compound; space group; case; theory; remark; substitutional energy [eV]
ZnO; F-43m; As substituting for O, 1 in 16; PBEsol; doubtful; 5.15
A15 V3Co; -; As_Co, substituted fraction x = 1/8; r2SCAN+rVV10; -; -0.96
Ga3Al4N7; C2/m, No. 12; Ge_Al (site 2 of 2), substituted fraction x = 1/16; mBEEF; doubtful: it includes the strain energy of another functional's geometry; 5.33
Ca4IrO6; R-3c, No. 167; Sb_Ir, substituted fraction x = 1/4; PBEsol; -; -2.06